Calculated properties

RbC2N2I3 (Pmmn), Se substituting for I (1-fold site), 1 in 12; LDA; net spin moment of the cell: 1.001 μB; largest spin moment on one atom: 0.298 μB
La6P3As2Bi (P-1), neutral As vacancy (V_As), 36 atoms/cell; LDA (remark: doubtful); net spin moment of the cell: 0.000 μB; largest spin moment on one atom: 0.000 μB
CaV2O5 (Pmmn), Ta substituting for V, 1 in 8; r²SCAN (remark: doubtful: the moment doesn't fit the electron count, so bands are partly filled on this k-mesh); net spin moment of the cell: 1.113 μB; largest spin moment on one atom: 1.000 μB
Al3NP2 (P3m1), neutral N vacancy (V_N) (4-fold site), 36 atoms/cell; GGA-PBEsol (remark: doubtful); net spin moment of the cell: 0.250 μB; largest spin moment on one atom: 0.008 μB
CaMg2MnSe4 (Fmmm), neutral Mg vacancy, 32-atom cell; r²SCAN; net spin moment of the cell: 2 μB; largest spin moment on one atom: 4.411 μB
rhombohedral perovskite lanthanum aluminum oxide, As at the O position (As_O), on 1 of 24 sublattice sites; AM05; net spin moment of the cell: 1 μB; largest spin moment on one atom: 0.295 μB
WCl₂Br₂ (Immm), neutral antisite W on the Br sublattice (site 1 of 2), cell size N_atoms = 30; r²SCAN; net spin moment of the cell: 1.019 μB; largest spin moment on one atom: 1.000 μB
calcium tungsten oxide (CaWO4) (C2/c), vanadium at the W position, on 1 of 4 sublattice sites; PBEsol+U; net spin moment of the cell: 0.999 μB; largest spin moment on one atom: 0.169 μB
zincblende zinc(II) sulfide (F-43m), Sc at the Zn position (Sc_Zn), on 1 of 27 sublattice sites; GGA-PBEsol (remark: doubtful: the moment doesn't fit the electron count, so bands are partly filled on this k-mesh); net spin moment of the cell: 0.750 μB; largest spin moment on one atom: 0.405 μB
ordered AlP0.75As0.25 (Pmm2), Ge at the Al position (Ge_Al) (next to 4 P), on 1 of 16 sublattice sites; r²SCAN (remark: doubtful: the moment doesn't fit the electron count, so bands are partly filled on this k-mesh); net spin moment of the cell: 0.783 μB; largest spin moment on one atom: 0.112 μB
Li2VGeO5 (P4/nmm), Mg at the Li position (Mg_Li), doped with 12.5% magnesium; AM05+U; net spin moment of the cell: 5 μB; largest spin moment on one atom: 1.443 μB
RbKLi2Se2 (P4mm), As substituting for Se (site 2 of 2), 1 in 8; r²SCAN; net spin moment of the cell: 1 μB; largest spin moment on one atom: 0.446 μB
HHgOF (P2_12_12_1), N at the O position (N_O), on 1 of 8 sublattice sites; r2SCAN+rVV10; net spin moment of the cell: 1 μB; largest spin moment on one atom: 0.210 μB
potassium sodium palladium sulfide KNaPdS2 (Cmc2_1), neutral Na vacancy (V_Na), 50 atoms/cell; GGA-PBEsol (remark: doubtful); net spin moment of the cell: 0.195 μB; largest spin moment on one atom: 0.019 μB
B20 RuGe, Zr at the Ru position (Zr_Ru), on 1 of 16 sublattice sites; LAK (remark: doubtful); net spin moment of the cell: 0.117 μB; largest spin moment on one atom: 0.078 μB
KVCl6 (F-43m), W substituting for V, 1 in 4; LDA; net spin moment of the cell: 1 μB; largest spin moment on one atom: 0.262 μB
K2SrSnCl6 (R3), neutral Li interstitial, 30-atom cell; r²SCAN; net spin moment of the cell: 0.992 μB; largest spin moment on one atom: 0.355 μB
CoP2O7 (C2), S at the O position (S_O) (site 1 of 4), on 1 of 21 sublattice sites; r²SCAN (remark: doubtful); net spin moment of the cell: 13 μB
SrAl2P2 (P63/mmc), Pb substituting for Al, 1 in 12; LDA (remark: doubtful); net spin moment of the cell: 0.250 μB; largest spin moment on one atom: 0.016 μB
lead rhenium fluoride PbReF6 (R-3), neutral interstitial F (F_i), 32 atoms/cell; r2SCAN+rVV10; net spin moment of the cell: 11 μB; largest spin moment on one atom: 1.624 μB
Na2Ba2UO2S4 (P-1), Cl at the O position (Cl_O), on 1 of 6 sublattice sites; PBEsol+D4; net spin moment of the cell: 1 μB; largest spin moment on one atom: 0.676 μB
AgSe2NbO7 (Cmcm), Sb at the Se position (Sb_Se), on 1 of 8 sublattice sites; optB88-vdW; net spin moment of the cell: 1 μB; largest spin moment on one atom: 0.231 μB
Rh2O3(II)-type iron sesquioxide (Pbcn), Sn at the Fe position (Sn_Fe), on 1 of 16 sublattice sites; r2SCAN+rVV10 (remark: doubtful: the moment doesn't fit the electron count, so bands are partly filled on this k-mesh); net spin moment of the cell: 73.51 μB; largest spin moment on one atom: 4.040 μB
indium gallium aluminum antimonide InGaAl4Sb6 (P1), neutral Sb vacancy (V_Sb) (site 5 of 6), 24 atoms/cell; mBEEF (remark: doubtful); net spin moment of the cell: 0.333 μB; largest spin moment on one atom: 0.027 μB
lanthanum manganese aluminum sulfide La3MnAlS7 (P6_3), Ga at the Mn position (Ga_Mn), on 1 of 4 sublattice sites; GGA-PBEsol (remark: not the ground state); net spin moment of the cell: 14 μB; largest spin moment on one atom: 3.967 μB
Al6C3N2 (R-3m), Ir substituting for Al (next to 1 N), 1 in 24; GGA-PBEsol (remark: doubtful); net spin moment of the cell: 0.230 μB; largest spin moment on one atom: 0.064 μB
Cu2ZnSiS2Se2 (C2), I at the S position (I_S), on 1 of 8 sublattice sites; LDA (remark: doubtful); net spin moment of the cell: 0.000 μB; largest spin moment on one atom: 0.000 μB
wurtz-stannite CZSiS, I at the S position (I_S) (site 1 of 3), doped with 3.12% iodine; r2SCAN+D3(BJ)-ATM; net spin moment of the cell: 1 μB; largest spin moment on one atom: 0.208 μB
sodium titanium chloride NaTi2Cl6 (P-31m), neutral O interstitial defect (O_i), 27 atoms/cell; r²SCAN; net spin moment of the cell: 7 μB
Ba3VO6 (Cmc21), Cs substituting for Ba (7-fold site), 8.33% Cs; r²SCAN (remark: doubtful: the cells may differ in a second way, such as a distortion that only some of them made, so their differences needn't come from the stated change); net spin moment of the cell: 5 μB
SrGeV2O8 (P-3), neutral Ge-on-vanadium antisite defect (Ge_V), 36 atoms/cell; MS1; net spin moment of the cell: 0.998 μB; largest spin moment on one atom: 0.523 μB
elemental iron (Fe) (Fm-3m), Ir on a lattice site (Ir_Fe), on 1 of 27 sublattice sites; TM (remark: doubtful: the cells may be in different spin or electronic states, so their differences needn't come from the stated change); net spin moment of the cell: 26.07 μB